{"formula": "Ti2TaSi4Ge2", "sg": "C2", "xc": "PBEsol", "density of states N(E) averaged over approximately EF ± 0.4 eV [states/eV per atom]": 0.322, "isotropic shear modulus μ (Hill approximation) [GPa]": 131.3, "E_VRH [GPa]": 309.0, "highest Γ-point phonon frequency of the simulation cell [cm⁻¹]": 385.3, "mixing enthalpy with respect to C222 Ti2TaGe6 and C222 Ti2TaSi6 [meV/atom]": 14.06, "Poisson's ratio (Voigt–Reuss–Hill average)": 0.177}
{"formula": "Zr3Ti2TaN6", "sg": "C2/m", "case": "O substitutional on N (ON) (site 2 of 2), site fraction 1/18", "xc": "r²SCAN", "density of states N(E) averaged over approximately EF ± 0.4 eV [states/eV per atom]": 0.384}